amorphous Si3N4 with 4.3 NH2 and 4.3 NH per nm², surface Si atom (bonded to 3 N, and to C of the adsorbate; 0.9 Å below the adsorbate-free surface's top heavy atom) beside reacted C2H4 (inserted into a surface Si-N bond), coverage 0.86 per nm² by r²SCAN+rVV10 (remark: one small patch, and a learned potential made the glass; the surface is metastable, as it has a lower form; other products may be lower) -> d_min(Si–N) 1.75 Å, longest Si–N bond 1.77 Å, distance from surface Si to the bonded C atom of the adsorbate 1.85 Å